Simulation summary

| crystal | space group | case | functional | calculated cell absorber Eg [eV] |
|---|---|---|---|---|
| Cd3Te2S | Cmc21 | light: sun, lifetime: 1, gap: HSE06, bands: semilocal | HSE06, with r2SCAN's spin-orbit correction | 1.57 |